tetragonal GaHf5Mn4 in #123, (110) facet, film thickness 4.5 Å
functional: PBEsol+DMFT
calculated energy band gap: 0.0 eV